{"formula": "a free-standing (100) film of 6 cation layers cut from monoclinic (P21/c) Hf0.5Zr0.5O2", "case": "Hf and Zr in alternate planes, at -1.5% biaxial strain, bare", "xc": "r²SCAN+rVV10", "remark": "not checked against measurements; the k-mesh can miss a band edge", "E_vac − E_CBM(bulk) averaged over both faces [eV]": 3.38}
{"formula": "Pbcn ZrO₂ (011) slab in vacuum (5 cation layers)", "case": "indexed on a 5.0 × 5.6 × 5.2 Å cell, bare", "xc": "r²SCAN+rVV10", "remark": "not checked against measurements; the Pbcn crystal isn't quite a minimum; it may have no barrier to the lower form; only metastable; the k-mesh can miss a band edge", "E_vac − E_CBM(bulk) averaged over both faces [eV]": 1.57}